First-principles data

Calculations on the (100) surface of Ta6C5 (Cmmm, no. 65) with DFT (r2SCAN) yield a surface energy γ of 1.85 J/m².

With DFT (r2SCAN), we obtain for the (01-12) surface of RhF3 (R-3c) an ionisation energy of 7.86 eV.

Calculations on the (100) surface of LiHg2InS4 (I-4, no. 82) with DFT (r2SCAN) yield a surface energy γ of 0.59 J/m².

With DFT (r2SCAN), we obtain for interstitial He in KTi6Ru6Al2Bi2 (P-4m2) a partial atomic volume of a single added He atom of 12.9 Å³ and a change in total cell magnetisation on addition of one helium atom of 0.00 μ_B.